Simulation summary

compound; case; method; remark; result
sulfur-doped InAs (F-43m) with a dopant concentration of 5.6×10²⁰ atoms/cm³ (3.12% of the arsenic replaced); neutral dopants in a periodic supercell, lattice constants fixed at the undoped r2SCAN+rVV10 values, without SOC; LAK on r²SCAN geometries; "the same calculation in HSE06 missed its lab check; the sampled k-points may miss some valleys"; "absorption-edge upshift ΔE (undoped host + jellium, same electron concentration n) 1.282 eV; optical effective mass of the undoped host with the same number of electrons added in a jellium background 0.251 m0; bare plasma frequency ωp of the dopant-free host with equally many electrons in jellium 1.75 eV"
Ge-doped InGaZnO4 (R3m, 11.1% of In sites substituted, 1.4×10²¹ cm⁻³); crystalline, separate Ga and Zn layers, periodic dopants (q = 0), undoped r2SCAN cell, w/o SOC; r2SCAN meta-GGA; the same calculation in HSE06 missed its lab check; "optical bandgap increase with EF raised rigidly in the undoped host bands to give the same electron count 1.350 eV; rigid-band electron optical effective mass of the undoped host at equal carrier density 0.467 m0; unscreened intraband plasma energy ħω_p of the dopant-free host with the Fermi level rigidly shifted to the same electron density 2.01 eV"
P63mc GaN containing 2.7×10²¹ cm⁻³ of Be_Ga substitutional defects (6.25% of Ga sites); periodically repeated neutral dopants, lattice constants fixed at the undoped r2SCAN values, no SOC; TASK on r²SCAN geometries; "the same calculation in HSE06 missed its lab check; the Fermi level is uncertain"; increase in the optical absorption threshold energy 0.487 eV
diamond-cubic Ge (Fd-3m) with 3.12% of its atoms replaced by Al (1.4×10²¹ cm⁻³); regularly spaced neutral dopants, constrained to the pristine r2SCAN cell, no SO coupling, CBM assigned to the L point; LAK on r²SCAN geometries; the same calculation in HSE06 missed its lab check; "increase in the optical absorption threshold energy 0.846 eV; optical (conductivity) effective mass of holes 0.332 m0; plasma energy Ep without background dielectric screening 2.38 eV"
carbon-doped InAs (F-43m) with a dopant concentration of 6.6×10²⁰ atoms/cm³ (3.7% of the arsenic replaced); neutral dopants in a periodic supercell, lattice constants fixed at the undoped r2SCAN+rVV10 values, without SOC; r2SCAN meta-GGA; the same calculation in HSE06 missed its lab check; "increase in the optical absorption threshold energy 0.305 eV; optical (conductivity) effective mass of holes 0.494 m0; plasma energy Ep without background dielectric screening 1.36 eV"
sulfur-doped GaAs (F-43m) with a dopant concentration of 3.4×10²⁰ atoms/cm³ (1.56% of the arsenic replaced); periodically repeated neutral dopants, lattice constants fixed at the undoped r2SCAN values, no SOC; r2SCAN meta-GGA; "the same calculation in HSE06 missed its lab check; the sampled k-points may miss some valleys"; "absorption-edge upshift ΔE (undoped host + jellium, same electron concentration n) 0.663 eV; optical effective mass of the undoped host with the same number of electrons added in a jellium background 0.176 m0; bare plasma frequency ωp of the dopant-free host with equally many electrons in jellium 1.64 eV"
InP (F-43m) with Te on 1.56% of the P sites (3.1×10²⁰ cm⁻³); periodic array of neutral dopants, at the undoped r2SCAN+rVV10 lattice, no spin-orbit coupling; TASK on r²SCAN geometries; the same calculation in HSE06 missed its lab check; "optical bandgap increase with EF raised rigidly in the undoped host bands to give the same electron count 0.712 eV; rigid-band electron optical effective mass of the undoped host at equal carrier density 0.267 m0; unscreened intraband plasma energy ħω_p of the dopant-free host with the Fermi level rigidly shifted to the same electron density 1.26 eV"
GaN (space group P6_3mc) doped with 9.2×10²⁰ cm⁻³ of Ge replacing 2.08% of the Ga atoms; periodically repeated neutral dopants, lattice constants fixed at the undoped r2SCAN values, no SOC; HSE06 on r²SCAN geometries; this method missed its lab check; "optical bandgap increase with EF raised rigidly in the undoped host bands to give the same electron count 1.324 eV; rigid-band electron optical effective mass of the undoped host at equal carrier density 0.406 m0; unscreened intraband plasma energy ħω_p of the dopant-free host with the Fermi level rigidly shifted to the same electron density 1.76 eV"
Zr-doped InGaZnO4 (R3m, 11.1% of In sites substituted, 1.4×10²¹ cm⁻³); crystalline, separate Ga and Zn layers, periodic dopants (q = 0), undoped r2SCAN cell, w/o SOC; r2SCAN meta-GGA; the same calculation in HSE06 missed its lab check; "optical bandgap increase with EF raised rigidly in the undoped host bands to give the same electron count 1.350 eV; rigid-band electron optical effective mass of the undoped host at equal carrier density 0.467 m0; unscreened intraband plasma energy ħω_p of the dopant-free host with the Fermi level rigidly shifted to the same electron density 2.01 eV"
InGaZnO4 (R3m) with Si on 25% of the Zn sites (3.1×10²¹ cm⁻³); crystal with Ga and Zn in separate layers, periodic array of neutral dopants, at the undoped r2SCAN lattice, no spin-orbit coupling; TASK on r²SCAN geometries; the same calculation in HSE06 missed its lab check; "optical bandgap increase with EF raised rigidly in the undoped host bands to give the same electron count 2.625 eV; rigid-band electron optical effective mass of the undoped host at equal carrier density 0.783 m0; unscreened intraband plasma energy ħω_p of the dopant-free host with the Fermi level rigidly shifted to the same electron density 3.29 eV"
SnO2 (tetragonal, P42/mnm) with 3.12% Sb occupancy of the Sn site (8.6×10²⁰ cm⁻³); periodically repeated neutral dopants, lattice constants fixed at the undoped r2SCAN values, no SOC; r2SCAN meta-GGA; the same calculation in HSE06 missed its lab check; "optical bandgap increase with EF raised rigidly in the undoped host bands to give the same electron count 1.279 eV; rigid-band electron optical effective mass of the undoped host at equal carrier density 0.377 m0; unscreened intraband plasma energy ħω_p of the dopant-free host with the Fermi level rigidly shifted to the same electron density 1.78 eV"
Ge (Fd-3m) with As on 1.56% of the Ge sites (6.8×10²⁰ cm⁻³); periodic array of neutral dopants, at the undoped r2SCAN lattice, no spin-orbit coupling, conduction band edge taken at L; r2SCAN meta-GGA; "the same calculation in HSE06 missed its lab check; the sampled k-points may miss some valleys"; "absorption-edge upshift ΔE (undoped host + jellium, same electron concentration n) 0.498 eV; optical effective mass of the undoped host with the same number of electrons added in a jellium background 0.167 m0; bare plasma frequency ωp of the dopant-free host with equally many electrons in jellium 2.38 eV"
GaAs (F-43m) with Te on 3.7% of the As sites (8.1×10²⁰ cm⁻³); periodic array of neutral dopants, at the undoped r2SCAN lattice, no spin-orbit coupling; LAK on r²SCAN geometries; the same calculation in HSE06 missed its lab check; "optical bandgap increase with EF raised rigidly in the undoped host bands to give the same electron count 0.661 eV; rigid-band electron optical effective mass of the undoped host at equal carrier density 0.217 m0; unscreened intraband plasma energy ħω_p of the dopant-free host with the Fermi level rigidly shifted to the same electron density 2.27 eV"